Q: What does rev-vdW-DF2 give for ZrI3 adsorbed on Si-terminated ZrSi2(021) (axes c < a < b)?
A: The d_min(Zr–Si), adsorbate Zr to surface Si is 2.63 Å, the shortest Zr-Zr bond length at the adsorbate/surface interface is 3.35 Å, the d_min(I–Zr), adsorbate I to surface Zr is 3.20 Å and the longest Zr–I bond in the adsorbed species is 2.88 Å.